First-principles data

r²SCAN molecular dynamics predicts that the recoil ejection of NH4 from the surface of aminated monoclinic HfO2(001), with 3.8 bridging NH2 and 3.8 bridging OH per nm², then modified (added HCl: 5.7 per nm²) (kick along the outward normal to the group NH4 as a whole, which has no covalent bonds to the surface and whose N lies 0.54 Å below the highest atom, 1.06 nm² cell at 0 K, one trajectory after a recoil of 1.122 eV, the departing fragment being the kicked atoms with any ligands that hung on them, less any that have broken away) (remark: may be off, as the trajectory didn't conserve energy well) has a sum of the atomic-sphere magnetic moments of the departing fragment at 175.3 fs of 0.00 Bohr magnetons.
r²SCAN molecular dynamics predicts that the recoil ejection of SiI from the surface of I-modified H-Si(111) (originally one H on each top Si, 2.6 I/nm² in place of H) (kick along the outward normal to the group SiI as a whole, which has 3 Si-Si bonds to the surface and whose Si lies 2.48 Å below the highest atom, 1.15 nm² cell at 0 K, one trajectory after a recoil of 29.13 eV, the departing fragment being the kicked atoms with any ligands that hung on them, less any that have broken away) has a sum of the atomic-sphere magnetic moments of the departing fragment at 65.32 fs of 0.12 Bohr magnetons.
r²SCAN molecular dynamics predicts that the recoil ejection of ZrF2 from the surface of fluorinated m-ZrO₂(001) (7.5 bridging F nm⁻²) (collective outward surface-normal recoil of 13.88 eV on ZrF₂ with its co-shared ligands, 4 Zr-O and 2 F-Zr substrate bonds, Zr 1.14 Å below the highest atom, 1.07 nm² cell, 0 K, one trajectory, ejecta = kicked atoms and ligands that came along, less those that separated) has a sum of the atomic-sphere magnetic moments of the departing fragment at 13.13 fs of 0.00 Bohr magnetons, a sum of the atomic-sphere magnetic moments of the departing fragment at 24.28 fs of 0.00 Bohr magnetons, a sum of the atomic-sphere magnetic moments of the departing fragment at 39.28 fs of 0.00 Bohr magnetons, a sum of the atomic-sphere magnetic moments of the departing fragment at 56.26 fs of 0.00 Bohr magnetons, a sum of the atomic-sphere magnetic moments of the departing fragment at 76.46 fs of 0.00 Bohr magnetons and a sum of the atomic-sphere magnetic moments of the departing fragment at 102.79 fs of 0.00 Bohr magnetons.
r²SCAN molecular dynamics gives the recoil ejection of MoO from the surface of Mo(110), with half a layer of O in threefold hollows (2×1), then modified (added F: 7.2 per nm²) (kick along the outward normal to the group MoO as a whole with ligands that it shared with its neighbours, which has 10 Mo-Mo, 1 Mo-F, 1 Mo-O and 2 O-Mo bonds to the surface and whose Mo lies 1.42 Å below the highest atom, 1.12 nm² cell at 0 K, one trajectory after a recoil of 15.35 eV, the departing fragment being the kicked atoms with any ligands that hung on them, less any that have broken away) a sum of the atomic-sphere magnetic moments of the departing fragment at 10.19 fs of 0.00 Bohr magnetons, a sum of the atomic-sphere magnetic moments of the departing fragment at 22 fs of 0.90 Bohr magnetons, a sum of the atomic-sphere magnetic moments of the departing fragment at 36.86 fs of 0.92 Bohr magnetons, a sum of the atomic-sphere magnetic moments of the departing fragment at 50.81 fs of 2.41 Bohr magnetons, a sum of the atomic-sphere magnetic moments of the departing fragment at 65.5 fs of 2.49 Bohr magnetons and a sum of the atomic-sphere magnetic moments of the departing fragment at 84.01 fs of 2.44 Bohr magnetons.
r²SCAN molecular dynamics gives the recoil ejection of AlO from the surface of (110) surface of aluminum, initially bare, with 1.1 oxygen atoms added per square nanometer (single trajectory, E_recoil = 6.105 eV, whole-group kick of AlO (shared ligands counted) outward along the normal, 6 Al-Al + 2 O-Al anchoring bonds, Al depth 0.43 Å below the highest atom, 0.90 nm² cell at 0 K, departing fragment = kicked atoms + attached ligands − anything broken off) a sum of the atomic-sphere magnetic moments of the departing fragment at 103.42 fs of 0.00 Bohr magnetons, a sum of the atomic-sphere magnetic moments of the departing fragment at 127.47 fs of 0.00 Bohr magnetons and a sum of the atomic-sphere magnetic moments of the departing fragment at 186.27 fs of 0.00 Bohr magnetons.
r²SCAN molecular dynamics gives the recoil ejection of WH from the surface of (110) surface of tungsten, initially bare, with 10.6 hydrogen atoms added per square nanometer (WH with its shared ligands kicked outward normal to the surface, its W bonded to 10 surface W and 2 surface H atoms, its H atoms making 2 bonds to surface W, W 1.06 Å under the uppermost atom, 0.85 nm², 0 K, one run at 11.46 eV recoil, fragment being the kicked atoms carrying any ligands that held on, minus any that split away) a sum of the atomic-sphere magnetic moments of the departing fragment at 170.28 fs of 4.40 Bohr magnetons, a sum of the atomic-sphere magnetic moments of the departing fragment at 222.61 fs of 4.50 Bohr magnetons and a sum of the atomic-sphere magnetic moments of the departing fragment at 281.18 fs of 4.54 Bohr magnetons.